Calculated properties

An In atom (bonded to 6 O; 2.93 Å from the defect) at interstitial H (charge -1; as a hydroxyl; nearest metals In at 2.4 Å, Zn at 2.5 Å, In at 2.7 Å, In at 2.9 Å and In at 2.9 Å) in amorphous ternary oxide containing indium and zinc in a mole ratio of 5 to 1 was studied in HSE06 on r²SCAN geometries (remark: such values missed their lab check, which had only other elements; a learned potential made the glass; it may ionize in a larger cell; metals trap two of the electrons, and in HSE06 such forms are almost never as stable as charge +1), where its quadrupole coupling C_Q of ¹¹⁵In equals 375 MHz.
An In atom (bonded to 6 O at 2.10 to 2.56 Å) in amorphous ternary oxide containing indium and gallium in a mole ratio of 3 to 1 (pristine, quenched model 5) was studied in r²SCAN with semicore states (remark: such values missed their lab check, which had only other elements; a learned potential made the glass), where its quadrupole coupling C_Q of ¹¹⁵In equals 346 MHz.
Within LAK on r²SCAN geometries, an In atom (bonded to 6 O at 2.05 to 2.50 Å) in amorphous ternary oxide containing indium and zinc in a mole ratio of 2 to 1 (pristine, quenched model 5) (remark: such values missed their lab check, which had only other elements; a learned potential made the glass) is found to have a quadrupole coupling C_Q of ¹¹⁵In of 221 MHz.
Within HSE06 on r²SCAN geometries, an In atom (bonded to 6 O; 3.78 Å from the defect) at an O vacancy (charge +2; the missing O was bonded to 3 In; nearest metals In at 1.8 Å, In at 2.1 Å, In at 2.5 Å, In at 3.3 Å and Ga at 3.3 Å) in amorphous ternary oxide containing indium and gallium in a mole ratio of 2 to 1 (remark: such values missed their lab check, which had only other elements; a learned potential made the glass; includes a lasting rearrangement of the glass; the sign means little, as η is near 1) is found to have a quadrupole coupling C_Q of ¹¹⁵In of -118 MHz.